DFT results

compound & space group & case & theory & remark & result \\
\hline
intermetallic Mg₂Au₃Ag₃ & Immm, #71 & (100) slab, thickness t = 9.6 Å & DFT-r2SCAN & - & mean NN distance 2.767 Å; slab thickness d between the centres of the outermost atoms 7.574 Å; shortest nearest-neighbor distance 2.687 Å \\
Pb8Te & I4/mmm & (001) surface, 10.0 Å film & PET-MAD-S 1.6 (machine-learned potential) & - & surface energy 0.26 J/m² \\
Ag₂PO₄ & Fddd, #70 & As_P, substitution level 1/6 & BEEF-vdW & - & DOS within ~0.4 eV of E_F 0.390 states/eV per atom \\
ordered MoSe₁.₅Te₀.₅ & P2/m, #10 & two-dimensional structure, 3L & rev-vdW-DF2 & doubtful & conduction band minimum below the vacuum level 4.52 eV \\
intermetallic Zr₄NbZn₃ & P4/mmm, #123 & - & DFT-r2SCAN & - & bulk elastic modulus 112 GPa \\
Zr3N4 & R-3m & C substituting for N (3-fold site), 1 in 28 & DFT (LDA) & doubtful: it includes the strain energy of another functional's geometry & energy of substitution 4.07 eV \\
W2TiMoS8 & Pmm2 & - & r2SCAN+rVV10 & - & V/N 18.3 A^3/atom \\
Ba4NaAgLi2Te4F4 & I-42m & - & DFT-PBEsol & - & formation energy referenced to the P4̄m2 phases of Ba₂AgLiTe₂F₂ and Ba₂NaLiTe₂F₂ 2.677 meV atom⁻¹ \\